Within r²SCAN, PaB2P2N7 (Pmn21, #31) is found to have a bulk modulus of 100 GPa.